crystal; space group; case; method; remark; result
Ta5N6; P63/mcm, no. 193; diffusion of interstitial Ga; PBEsol on r2SCAN geometries; "not checked against measurements; may be a little too low, as the path may rely on the cell's periodic images"; "activation energy for migration within the (001) plane 4.06 eV; upper bound on the 3D migration barrier 6.18 eV; transition-state solution energy of Ga, highest saddle, vs. elemental bulk Ga 7.00 eV"
WC; P-6m2, no. 187; diffusion of interstitial Pd; DFT (r2SCAN); not checked against measurements; "activation energy for migration within the (001) plane 1.83 eV; upper bound on the 3D migration barrier 3.67 eV; transition-state solution energy of Pd, highest saddle, vs. elemental bulk Pd 13.41 eV"
RhAl; Pm-3m; Si migration by the vacancy mechanism, on Al's site, paired with a vacancy of Al; DFT (r2SCAN); "not checked against measurements; activation energies built on it missed their lab check"; "migration energy for three-dimensional diffusion 2.32 eV; highest saddle-point energy for solute jumps, relative to the most stable solute–vacancy pair 1.76 eV"
Ru2Al3; I4/mmm, no. 139; W diffusion by exchange with a vacancy, on Ru's site, paired with a vacancy of Ru; DFT (r2SCAN); "not checked against measurements; an upper bound; activation energies built on it missed their lab check"; "activation energy for migration within the (001) plane 3.27 eV; upper bound on the 3D migration barrier 6.88 eV; highest saddle-point energy for solute jumps, relative to the most stable solute–vacancy pair 2.74 eV"
diffusion of the pair of substitutional Co and a vacancy on Si sites along the (131) twin boundary in C54 TiSi2; -; with a the shortest axis and c the longest; DFT-PBEsol; not checked against measurements; "migration energy along [10-1] 1.81 eV; migration barrier in the plane, perpendicular to [10-1] 1.81 eV; migration barrier along the easiest direction, referenced to bulk 1.03 eV; migration barrier in the easiest direction minus the bulk's, plus the segregation energy -1.18 eV"
monoclinic ZrO2; P21/c, no. 14; diffusion of interstitial vanadium, path: the lowest for long-range travel along one line, charge +2; DD-r2SCAN; not checked against measurements; migration energy 2.56 eV
diffusion of the pair of substitutional Sn and a vacancy on Cu sites along the (112)[1-10] symmetric tilt grain boundary in θ-CuAl2; -; -; DFT-PBEsol; "not checked against measurements; the defect's lowest form includes an antisite, and might come apart; a path might leave an antisite behind; a lower path may exist"; "migration energy along [1-10] 2.17 eV; migration energy along [11-1] 2.17 eV; migration barrier along the easiest direction, referenced to bulk 0.72 eV; migration barrier in the easiest direction minus the bulk's, plus the segregation energy 0.00 eV"
Nb4N3; I4/mmm, no. 139; diffusion of interstitial Li; PBEsol on r2SCAN geometries; not checked against measurements; "activation energy for migration within the (001) plane 1.94 eV; migration energy for three-dimensional diffusion 2.40 eV; transition-state solution energy of Li, highest saddle, vs. elemental bulk Li 5.16 eV"
diffusion of the interstitial B along the coincidence interface of Al-terminated θ-CuAl2(001) with O-terminated α-quartz SiO2(0001); -; matched at 3:5 surface cells, rotated by 15°, SiO2 strained by 3.5% and -0.4%; DFT-PBEsol; "the same calculation in r2SCAN missed its lab check; an idealized interface; some host atoms leave their sites in the lowest form"; "migration energy along [010] 1.12 eV; migration energy along [-100] 1.12 eV; migration barrier along the easiest direction, referenced to bulk 0.85 eV; migration barrier in the easiest direction minus the bulk's, plus the segregation energy 0.11 eV"
MoC; P-6m2; Ga migration by the vacancy mechanism, on Mo's site, paired with a vacancy of Mo; PBEsol on r2SCAN geometries; "not checked against measurements; activation energies built on it missed their lab check"; "activation energy for migration within the (001) plane 3.39 eV; upper bound on the 3D migration barrier 4.09 eV; highest saddle-point energy for solute jumps, relative to the most stable solute–vacancy pair 1.40 eV"
V2AlC; P63/mmc, no. 194; Ta diffusion by exchange with a vacancy, on Al's site, paired with a vacancy of Al; PBEsol on r2SCAN geometries; "not checked against measurements; activation energies built on it missed their lab check"; "activation energy for migration within the (001) plane 1.19 eV; highest saddle-point energy for solute jumps, relative to the most stable solute–vacancy pair 1.19 eV"
Mo3Si; Pm-3n, no. 223; Ga diffusion by exchange with a vacancy, on Mo's site, paired with a vacancy of Mo; RPBE on r2SCAN geometries; "not checked against measurements; an upper bound; activation energies built on it missed their lab check"; "migration energy for three-dimensional diffusion 2.27 eV; highest saddle-point energy for solute jumps, relative to the most stable solute–vacancy pair 0.95 eV"
diffusion of the interstitial C along the coincidence interface of RuAl(110) with O-terminated α-quartz SiO2(0001); -; matched at 10:6 surface cells, rotated by 0°, SiO2 strained by 1.1% and -1%; DFT-PBEsol; "the same calculation in r2SCAN missed its lab check; an idealized interface; some host atoms leave their sites in the lowest form; not relaxed in its magnetic state; the interface was relaxed in a higher electronic state"; "migration energy along [001] 2.00 eV; migration energy along [1-10] 1.34 eV; migration barrier along the easiest direction, referenced to bulk -0.39 eV; migration barrier in the easiest direction minus the bulk's, plus the segregation energy -0.95 eV"
Zr; P63/mmc, no. 194; diffusion of interstitial Ir; DFT (r2SCAN); "not checked against measurements; a lower path may be missing; activation energies built on it missed their lab check"; migration energy for three-dimensional diffusion 0.25 eV
Ti2N; P42/mnm, no. 136; diffusion of interstitial Rh; optB86b-vdW on r2SCAN geometries; not checked against measurements; "migration energy along [001] 0.36 eV; migration energy for three-dimensional diffusion 2.27 eV; transition-state solution energy of Rh, highest saddle, vs. elemental bulk Rh 3.80 eV"
TiSi; Pnma, no. 62; Be diffusion by exchange with a vacancy, on Si's site, paired with a vacancy of Si, axes b < c < a; RPBE on r2SCAN geometries; "not checked against measurements; activation energies built on it missed their lab check"; "migration energy along [010] 2.56 eV; upper bound on the 3D migration barrier 3.13 eV; highest saddle-point energy for solute jumps, relative to the most stable solute–vacancy pair 1.39 eV"
diffusion of the pair of substitutional P and a vacancy on Al sites along the coincidence interface of Al3Sc(111) with O-terminated α-quartz SiO2(0001); -; matched at 3:4 surface cells, rotated by 30°, SiO2 strained by 1.7% and 1.7%; DFT (r2SCAN); "this method missed its lab check; an idealized interface; a lower structure may exist"; "migration energy along [10-1] 2.90 eV; migration energy along [-12-1] 2.90 eV; migration barrier along the easiest direction, referenced to bulk 1.61 eV; migration barrier in the easiest direction minus the bulk's, plus the segregation energy -1.44 eV"
diffusion of the pair of substitutional Si and a vacancy on Ti sites along the Σ5 (001) twist grain boundary in rock-salt TiN; -; -; DFT-PBEsol; not checked against measurements; "migration energy along [310] 2.10 eV; migration energy along [-130] 2.10 eV; migration barrier along the easiest direction, referenced to bulk -1.87 eV; migration barrier in the easiest direction minus the bulk's, plus the segregation energy -3.95 eV"
cubic ZnS; -; diffusion of interstitial Li, path: the lowest for long-range travel, charge +1; DFT (r2SCAN); not checked against measurements; "migration energy 0.59 eV; migration volume (positive if pressure raises the barrier) 1.4 Å^3; slope of migration energy vs. tensile biaxial strain in the (001) plane -6 meV/%; minimum strain derivative of the migration barrier over orientations, uniaxial stress along [110] (tensile strain positive) -11 meV/%; upper limit over orientations of the slope of hopping barrier versus tensile strain, uniaxial loading along [110] 5 meV/%"
fcc Pt; -; diffusion of the Pd_Pt-V_Pt complex, path: the lowest for long-range travel; RPBE; -; migration energy 1.11 eV
RuSi; Pm-3m, no. 221; W diffusion by exchange with a vacancy, on Si's site, paired with a vacancy of Si; PBEsol on r2SCAN geometries; "not checked against measurements; an upper bound; activation energies built on it missed their lab check"; "migration energy for three-dimensional diffusion 3.90 eV; highest saddle-point energy for solute jumps, relative to the most stable solute–vacancy pair 2.76 eV"
PtAl2; Fm-3m, no. 225; Re diffusion by exchange with a vacancy, on Al's site, paired with a vacancy of Al; optB86b-vdW on r2SCAN geometries; "not checked against measurements; a structure wasn't relaxed in its final electronic state; activation energies built on it missed their lab check"; "migration energy for three-dimensional diffusion 2.07 eV; highest saddle-point energy for solute jumps, relative to the most stable solute–vacancy pair 2.07 eV"
diffusion of the pair of substitutional Ag and a vacancy on Ru sites along the Σ3 (111)[1-10] symmetric tilt grain boundary in CsCl-type RuAl; -; -; RPBE; not checked against measurements; "migration energy along [1-10] 3.03 eV; migration energy along [11-2] 3.03 eV; migration barrier along the easiest direction, referenced to bulk 0.94 eV; migration barrier in the easiest direction minus the bulk's, plus the segregation energy -0.23 eV"
TaN; P-62m, no. 189; Zn diffusion by exchange with a vacancy, on Ta's site, paired with a vacancy of Ta; PBEsol on r2SCAN geometries; "not checked against measurements; activation energies built on it missed their lab check"; "activation energy for migration within the (001) plane 4.22 eV; upper bound on the 3D migration barrier 4.99 eV; highest saddle-point energy for solute jumps, relative to the most stable solute–vacancy pair 4.22 eV"
NbB2; P6/mmm; Re migration by the interstitial mechanism; RPBE on r2SCAN geometries; not checked against measurements; "activation energy for migration within the (001) plane 2.93 eV; upper bound on the 3D migration barrier 3.50 eV; transition-state solution energy of Re, highest saddle, vs. elemental bulk Re 11.29 eV; ΔE (true interstitial − most stable form, on a host atom's site) 2.85 eV; E_m for the direct interstitial mechanism, solute never residing on a host site 0.32 eV"
MoSi2; I4/mmm, no. 139; Os diffusion by exchange with a vacancy, on Mo's site, paired with a vacancy of Mo; RPBE on r2SCAN geometries; "not checked against measurements; an upper bound; activation energies built on it missed their lab check"; "activation energy for migration within the (001) plane 5.88 eV; upper bound on the 3D migration barrier 7.92 eV; highest saddle-point energy for solute jumps, relative to the most stable solute–vacancy pair 5.21 eV"
diffusion of the pair of substitutional W and a vacancy on Al sites along the Σ5 (310)[001] symmetric tilt grain boundary in CsCl-type IrAl; -; -; RPBE; "not checked against measurements; not relaxed in its magnetic state"; "migration energy along [001] 2.23 eV; migration barrier along the easiest direction, referenced to bulk -1.37 eV; migration barrier in the easiest direction minus the bulk's, plus the segregation energy -2.66 eV"
Au; Fm-3m; Ca migration by the vacancy mechanism, on Au's site, paired with a vacancy of Au; RPBE on r2SCAN geometries; not checked against measurements; "migration energy for three-dimensional diffusion 0.39 eV; highest saddle-point energy for solute jumps, relative to the most stable solute–vacancy pair 0.27 eV; solute–vacancy binding enthalpy at 0 K (positive when the pair is bound) 0.08 eV"
NbSi2; P6222, no. 180; Cu diffusion by exchange with a vacancy, on Nb's site, paired with a vacancy of Nb; DFT (r2SCAN); "not checked against measurements; an upper bound; activation energies built on it missed their lab check"; "migration energy for three-dimensional diffusion 4.49 eV; highest saddle-point energy for solute jumps, relative to the most stable solute–vacancy pair 3.85 eV"
NiAl; Pm-3m, no. 221; Sb diffusion by exchange with a vacancy, on Al's site, paired with a vacancy of Al; RPBE on r2SCAN geometries; "not checked against measurements; an upper bound; activation energies built on it missed their lab check"; "migration energy for three-dimensional diffusion 2.01 eV; highest saddle-point energy for solute jumps, relative to the most stable solute–vacancy pair 1.41 eV"
diffusion of the pair of substitutional Cu and a vacancy on Si sites in bulk MnP-type NiSi; -; -; DFT (r2SCAN); not checked against measurements; E_m 1.12 eV
RhSi; Pnma, no. 62; Co diffusion by exchange with a vacancy, on Si's site, paired with a vacancy of Si, axes b < a < c; RPBE on r2SCAN geometries; "not checked against measurements; activation energies built on it missed their lab check"; "migration energy along [010] 0.53 eV; upper bound on the 3D migration barrier 1.55 eV; highest saddle-point energy for solute jumps, relative to the most stable solute–vacancy pair 0.19 eV"